DFT results

At the DFT-PBE level, intermetallic PtNi5 in Cmmm shows a longest distance from Ni to its first shell of neighbours of 2.583 Å. At the DFT-PBEsol level, DyLaNi2C4 (dysprosium lanthanum nickel carbide) in Amm2 (biaxially strained by -1.2% in the (001) plane) shows a longest distance from Ni to its first shell of neighbours of 1.983 Å and a strain normal to the (001) plane of 0.997 %. According to DFT-PBEsol, intermetallic Ni3Al4 in C2/m (biaxially strained by -1.2% in the (100) plane) has a longest distance from Ni to its first shell of neighbours of 2.490 Å and a strain normal to the (100) plane of 1.693 %. At the DFT-PBE level, Co3Ni2Si10 (cobalt nickel silicide) in C2/m (+1.5% uniaxial strain parallel to [010]) shows a longest distance from Ni to its first shell of neighbours of 2.359 Å and a mean transverse strain of -0.430 %. At the DFT-PBE level, intermetallic PtNiCu2 in C2/m (at 4.5 GPa) shows a longest distance from Ni to its first shell of neighbours of 2.657 Å and a change in volume of -2.292 %. At the DFT-PBE level, ordered NiGe0.5Si0.5 in Pmn21 (-3.6% uniaxial strain parallel to [100]) shows a longest distance from Ni to its first shell of neighbours of 2.964 Å and a mean transverse strain of 1.749 %. According to DFT-PBEsol, Ni4GeSi3 in Pm (-1.2% biaxial strain in the (001) plane) has a longest distance from Ni to its first shell of neighbours of 2.750 Å and a strain normal to the (001) plane of 1.353 %. According to DFT-PBE, intermetallic Fe2Pt3Ni3 in Cmmm (at 15 GPa) has a longest distance from Ni to its first shell of neighbours of 2.746 Å and a change in volume of -6.040 %. According to DFT-PBEsol, intermetallic Pd2Ni2AuIn5 in Pm (biaxially strained by -1% in the (001) plane) has a longest distance from Ni to its first shell of neighbours of 3.266 Å and a strain normal to the (001) plane of 1.325 %. At the DFT-r2SCAN level, CoPtNi2Si4 (cobalt platinum nickel silicide) in Pm (+1% uniaxial strain parallel to [001]) shows a longest distance from Ni to its first shell of neighbours of 2.798 Å and a mean transverse strain of -0.294 %. According to DFT-PBE, intermetallic Ni3Ag3Al2 in Pmm2 (biaxially strained by +2% in the (001) plane) has a longest distance from Ni to its first shell of neighbours of 3.029 Å and a strain normal to the (001) plane of -2.280 %. At the DFT-PBEsol level, CoNiSi4 (cobalt nickel silicide) in C2/m (-3.6% uniaxial strain parallel to [100]) shows a longest distance from Ni to its first shell of neighbours of 2.335 Å and a mean transverse strain of 1.031 %. According to DFT-PBEsol, intermetallic Fe4PtPdNi2 in Pmm2 (biaxially strained by -3% in the (100) plane) has a longest distance from Ni to its first shell of neighbours of 2.601 Å and a strain normal to the (100) plane of 3.802 %. According to DFT-PBE, intermetallic Ni3Fe in Pmmn (biaxially strained by +3% in the (001) plane) has a longest distance from Ni to its first shell of neighbours of 2.610 Å and a strain normal to the (001) plane of -2.275 %. At the DFT (LDA) level, CoPd2NiGe4 in Pm (-0.75% uniaxial strain along [001]) shows a longest distance from Ni to its first shell of neighbours of 2.888 Å and a mean transverse strain of 0.263 %. According to DFT-PBE, CoNiSi2 (cobalt nickel silicide) in Pmc21 (at 3 GPa) has a longest distance from Ni to its first shell of neighbours of 2.724 Å and a change in volume of -1.642 %. At the DFT-PBEsol level, Pt2Ni2SiGe3 in Pm (+1% biaxial strain in the (001) plane) shows a longest distance from Ni to its first shell of neighbours of 2.942 Å and a strain normal to the (001) plane of -1.173 %. At the DFT-PBE level, intermetallic Mn2CoNi in Pmmm (biaxially strained by +0.75% in the (100) plane) shows a longest distance from Ni to its first shell of neighbours of 2.552 Å and a strain normal to the (100) plane of -0.028 %. At the DFT-PBE level, NiPt3GeSi3 in Pm (-2.4% biaxial strain in the (010) plane) shows a longest distance from Ni to its first shell of neighbours of 2.950 Å and a strain normal to the (010) plane of 2.675 %. At the DFT-PBE level, Mn2Fe2PdNi3 in Pmmm (-0.75% uniaxial strain along [010]) shows a longest distance from Ni to its first shell of neighbours of 2.688 Å and a mean transverse strain of 0.280 %. At the DFT-PBEsol level, nickel monosilicide in Pmmn (biaxially strained by +1.2% in the (010) plane) shows a longest distance from Ni to its first shell of neighbours of 2.367 Å and a strain normal to the (010) plane of -1.573 %. According to DFT (LDA), Ge2NiPt7Si6 in Pm (+1.6% uniaxial strain parallel to [100]) has a longest distance from Ni to its first shell of neighbours of 2.860 Å and a mean transverse strain of -0.512 %. At the DFT-PBE level, intermetallic MnFe2Pt2Ni7 in Pmmm (+2% uniaxial strain parallel to [001]) shows a longest distance from Ni to its first shell of neighbours of 2.670 Å and a mean transverse strain of -0.702 %. At the DFT-PBEsol level, intermetallic Ni2InBi in Pmn21 shows a longest distance from Ni to its first shell of neighbours of 2.924 Å.